FePd₅Cu₄ in P4/mmm, No. 123; r2SCAN + spin-orbit coupling; orbital moment of Fe for c-axis magnetisation 0.054 Bohr magnetons; μ_orb of Fe (spins ∥ a) 0.043 Bohr magnetons
Ca₂AgFeO₃Se in P4/nmm, No. 129; r2SCAN + spin-orbit coupling; orbital moment of Fe for c-axis magnetisation 0.016 Bohr magnetons; Fe orbital moment for magnetization along [110] 0.017 Bohr magnetons
Co₇Pd in P6̄m2, No. 187; r2SCAN + spin-orbit coupling; orbital moment of Pd for c-axis magnetisation 0.025 Bohr magnetons; μ_orb of Pd (spins ∥ a) 0.026 Bohr magnetons
SrCrF₆ in R3̄, No. 148; r2SCAN + spin-orbit coupling; orbital magnetic moment of chromium with spins along [−0.46 1 0] -0.042 Bohr magnetons
FeNi₂Ir in I4̄m2, No. 119; r2SCAN + spin-orbit coupling; orbital moment of Ir for c-axis magnetisation 0.085 Bohr magnetons; μ_orb of Ir (spins ∥ a) 0.080 Bohr magnetons
WMo₆Cr in P4/mmm, No. 123; r2SCAN + spin-orbit coupling; orbital moment of W for c-axis magnetisation -0.003 Bohr magnetons; μ_orb of W (spins ∥ a) -0.008 Bohr magnetons
Nb₂MnPt₃ in Cmmm, No. 65; r2SCAN + spin-orbit coupling; orbital moment of Mn for c-axis magnetisation 0.025 Bohr magnetons; μ_orb of Nb (spins ∥ a) 0.015 Bohr magnetons; μ_orb of Mn (spins ∥ a) 0.023 Bohr magnetons
CaMnRhSi₂ in I4̄m2, No. 119; r2SCAN + spin-orbit coupling; orbital moment of Mn for c-axis magnetisation 0.021 Bohr magnetons; orbital moment of Rh for c-axis magnetisation 0.022 Bohr magnetons; μ_orb of Mn (spins ∥ a) 0.026 Bohr magnetons; μ_orb of Rh (spins ∥ a) 0.002 Bohr magnetons